Computed values

When Cu3Au-type NbIr3 (111)/wurtzite-derived Zn2PN3 (100) is calculated with r2SCAN+rVV10 with HSE06 band edges (remark: this method failed a lab check: a barrier's change between two metals on one substrate), the electron barrier height is 2.15 eV and the hole barrier height is 2.07 eV. We ran r2SCAN+rVV10 on ML α-In2Se3 (octahedral In down)/W (111) (remark: the sheet didn't stay whole) and found that its work of adhesion W_adh for rigid separation is 4.14 J m-2, its vertical separation d_z at the interface is 1.68 Å, its contact work function is 4.26 eV and its vacuum level shift on adding the 2D layer is -0.172 eV. When Fm-3m CdO(100) on P21/c ZrO2(11-1) is calculated with r2SCAN+rVV10 with HSE06 band edges, the hole barrier from CdO into ZrO2 is 0.440 eV and the electron barrier from ZrO2 into CdO is -3.88 eV. We ran r2SCAN+rVV10 with HSE06 band edges on rhombohedral AlF3 (10-11) grown on hexagonal WSe2 (0001) and found that its hole barrier from AlF3 into WSe2 is -8.76 eV and its electron barrier from WSe2 into AlF3 is 0.569 eV. When CdSe/CdS1−xTex (x = 0.5) (substrate: ZnTe(001)) is calculated with HSE06+SOC, the electron barrier from CdSe into CdS0.5Te0.5 is 0.310 eV, the hole barrier from CdSe into CdS0.5Te0.5 is -0.402 eV, the calculated band gap E_g of CdSe is 1.38 eV and the calculated band gap E_g of CdS0.5Te0.5 is 1.29 eV. When the hexagonal Ti (10-11)/cubic Li2S (110) interface, fit 3 is calculated with r2SCAN+rVV10 (remark: this method failed a lab check: work of separation), the work of separation (WoS) is 1.44 J m-2. We ran r2SCAN+rVV10 on the B2 NdCd (100)/tetragonal SrTiN2 (001) interface (remark: this method failed a lab check: work of separation) and found that its work of separation (WoS) is 1.81 J m-2. We ran r2SCAN+rVV10 on the 4H SiC (11-20)/wurtzite-derived Zn2PN3 (100) interface and found that its work of separation (WoS) is 3.68 J m-2, its shortest distance across the interface is 1.83 Å and its interface dipole Δ is 1.99 eV. When Im-3m W(110) on P63/mmc Co(0001), fit 2 is calculated with r2SCAN+rVV10, the work of separation (WoS) is 5.40 J m-2, the shortest distance across the interface is 2.53 Å and the work function difference (W minus Co) is 0.00195 eV. We ran r2SCAN with HSE06 band edges on Pb on Si(111) and found that its electron barrier height is 0.822 eV and its hole barrier height is 0.297 eV. When Pb on Si is measured, the Schottky barrier for electrons is 0.79 eV (single crystal, (111) face, n-type, vacuum-cleaved surface, capacitance-voltage) and the Schottky barrier for holes is 0.55 eV (300 K, p-type). When the trigonal MgI2 (0001)/cubic GeTe (100) interface, fit 2 is calculated with r2SCAN+rVV10, the work of separation (WoS) is 0.241 J m-2, the shortest distance across the interface is 3.74 Å and the interface dipole Δ is -0.208 eV. We ran r2SCAN with hybrid band edges on amorphous Si0.8Sc0.2O1.16N0.5 on 4H-SiC (remark: a learned potential made the glass) and found that its hole barrier height is 1.04 eV. When Ni8Ga4N [P4/mmm] is calculated with r2SCAN meta-GGA, the compression modulus is 192 GPa. When InxGa1−xAs (x = 0.75)/In0.3125Al0.6875As0.5P0.5 (substrate: InP(001)) is calculated with HSE06+SOC, the electron barrier from In0.75Ga0.25As into In0.3125Al0.6875As0.5P0.5 is 0.787 eV, the hole barrier from In0.75Ga0.25As into In0.3125Al0.6875As0.5P0.5 is 0.439 eV, the calculated band gap E_g of In0.75Ga0.25As is 0.448 eV and the calculated band gap E_g of In0.3125Al0.6875As0.5P0.5 is 1.67 eV. We ran r2SCAN meta-GGA on ordered In0.5Al0.5O [R-3m, rhombohedral] and found that its mass density is 6.16 g cm⁻³, its decomposition energy ΔE_d (compound minus competing phases) is 66 meV atom⁻¹, its cohesion energy is 5.31 eV atom⁻¹ and its DOS(E_F) is 0.00 per eV per atom. We ran r2SCAN+rVV10 on Pm-3m KMgF3(100) on I4/mcm SrS2(001) and found that its work of separation (WoS) is 0.344 J m-2, its shortest distance across the interface is 2.78 Å and its interface dipole Δ is 0.386 eV.